PBE0-D3(BJ)//ωB97X-D3(BJ) predicts that the gas-phase dissociation SbMe2(tBu) → SbMe2 + tBu (remark: not checked against measurements) has a bond dissociation energy at 0 K of 2.03 eV.
HSE06 predicts that the (Ti_{Hf}–Al_{Zr}) defect complex in hafnium zirconate (HfZrO4) (space group Pc) (polar orthorhombic phase, Hf and Zr in alternate (001) planes, charge -2, spin 1/2, about C1 symmetry, nucleus: Ti with 6 O at 2.02 to 2.20 Å, part of the defect and with the most spin) (remark: transition-metal guests' couplings missed their lab check; the orbital term is left out, and may be large) has an axial ⁴⁷Ti hyperfine coupling b (A∥ = a + 2b) of 17.6 MHz.
PBEsol on r2SCAN geometries predicts that the recoil ejection of MgF from the surface of initially bare MgO(100), with O replaced by 2 F at 8.5 per nm² (kick along the outward normal to the group MgF as a whole with ligands that it shared with its neighbours, which has 3 Mg-F, 1 Mg-O and 1 F-Mg bonds to the surface and whose Mg is outermost, 1.41 nm² cell at 0 K) (remark: not checked against measurements) has a frozen-atom removal energy (to take neutral MgF far away with every atom frozen) of 9.58 eV.
r2SCAN with a full core hole predicts that an O atom (neighbours Ga at 1.80 Å (which has 4 O), Zn at 1.94 Å (4 O), Zn at 1.99 Å (5 O); 3.3 Å from the defect) at an O vacancy (charge 0; the missing O was bonded to 2 In, 1 Ga and 1 Zn; nearest metals Ga at 1.5 Å, Zn at 1.8 Å, In at 2.0 Å, In at 2.5 Å and Zn at 3.3 Å) in amorphous InGaZnO4 generated with a cooling rate of 3 K/ps (1 eV line broadening, absolute energy scale set by the measured peak of ZnO) (remark: such values missed their lab check; a learned potential made the glass) has an onset of the O K-edge absorption (where the cross-section reaches 0.25 Mb) of 531.96 eV, a centroid of the O K-edge absorption (over 528 to 548 eV) of 538.75 eV, a peak energy of the O K-edge absorption (1st of 3 peaks) of 534.5 eV, a peak energy of the O K-edge absorption (2nd of 3 peaks) of 538.1 eV and a peak energy of the O K-edge absorption (3rd of 3 peaks) of 544.0 eV.
LAK ΔSCF on r2SCAN geometries predicts that a Zn atom (neighbours O at 1.97, 2.00 and 2.00 Å; H at 1.67 Å; nearest metal Zn at 3.02 Å; 1.67 Å from the defect) at an O vacancy holding two H (charge 0; as two H on metals; the missing O was bonded to 2 In and 2 Zn; nearest metals In at 2.0 Å, Zn at 2.1 Å, Zn at 2.2 Å, In at 2.9 Å and Ga at 3.1 Å) in In-Ga-Zn oxide (amorphous, 1:1:4 metal atomic ratio) (remark: not checked against measurements; a learned potential made the glass) has a core-level Zn 2p binding-energy shift (relative to its element's mean in the defect-free film) of 0.28 eV.
PBEsol gives an isolated W adatom on Ru(0001) whose top layer contains Sb at a fraction of 1/4 (remark: the same calculation in r2SCAN+rVV10 missed its lab check on metal adatoms; the added element's arrangement is assumed; one such structure, met by chance) an adsorption energy from the free atom, once it has entered or rearranged the surface of -9.849 eV.
finite-field PBEsol gives those unreacted O-H bonds that were held in place (5 per cell) around the step O-HfCl3* + H2 → O-HfHCl2* + HCl (earlier: HfCl4 binds at O-H and loses Cl as HCl) on (101) surface of α-cristobalite SiO2 with 4.9 Q³ silanols/nm² (supercell cross-section 1.6 nm²) (remark: not checked against measurements; each bond is taken as a local mode) a summed infrared intensity of their stretches (before the step, field normal to the surface) of 162 km/mol.
r2SCAN gives an O atom (bonded to 3 Ga; 3.14 Å from the defect) at an O vacancy with one H 4.1 Å away (charge +1; as H on metal; the missing O was bonded to 3 Ga; the metals nearest to the vacant site are Ga at 2.2 Å, Ga at 2.6 Å, Ga at 2.9 Å, Ga at 3.1 Å and Ga at 3.1 Å) in amorphous oxide of In and Ga in the atomic ratio 1:5 (remark: such values missed their lab check; a learned potential made the glass) a quadrupole coupling C_Q of ¹⁷O of 5.12 MHz and a field-gradient asymmetry η of 0.41.